Simulation summary

1. fluorinated monoclinic HfO2(-111), with 18.3 F per nm², then modified (O replaced by 2 F: 2.3 per nm²), recoil ejection of HfF from the surface, kick along the outward normal to the group HfF as a whole, which has 4 Hf-F and 1 Hf-O bonds to the surface and whose Hf lies 2.01 Å below the highest atom, 1.31 nm² cell at 0 K: r²SCAN molecular dynamics (remark: not checked against measurements; may be off, as the trajectory didn't conserve energy well; the threshold for a recoil of one of its atoms alone could be quite different) threshold recoil energy for ejection of Hf as HfF$_{3}$ 11.8 eV
2. initially clean TiN(100) with 22.4 H atoms added per nm², recoil ejection of NH3 from the surface, kick along the outward normal to the group NH3 as a whole, which has 1 N-Ti bond to the surface and whose N lies 0.64 Å below the highest atom, 0.71 nm² cell at 0 K: r²SCAN molecular dynamics (remark: not checked against measurements; may be off, as the trajectory didn't conserve energy well; the threshold for a recoil of one of its atoms alone could be quite different) threshold energy for recoil ejection 1.15 eV, ratio of threshold recoil energy to frozen-atom removal energy 1.00
3. (2×1)-reconstructed Si(100) surface with one H per dimer atom, to which 2.5 HF per nm² are then added, recoil ejection of H from the surface, kick along the outward normal to the H atom, which has 1 H-Si bond to the surface and lies 0.31 Å below the highest atom, 1.18 nm² cell at 0 K: r²SCAN molecular dynamics (remark: this method missed its lab check on differences between elements' cohesive energies) threshold energy for recoil ejection 3.61 eV, ratio of threshold recoil energy to frozen-atom removal energy 1.03
4. clean Cu(111) + 4.6 F/nm², recoil ejection of Cu from the surface, kick along the outward normal to the Cu atom, which has 9 Cu-Cu and 1 Cu-F bonds to the surface and lies 1.45 Å below the highest atom, 0.66 nm² cell at 0 K: r²SCAN molecular dynamics (remark: this method missed its lab check on differences between elements' cohesive energies; may be off, as the trajectory didn't conserve energy well; it probably has to squeeze past another atom) threshold energy for recoil ejection 5.50 eV, ratio of threshold recoil energy to frozen-atom removal energy 1.21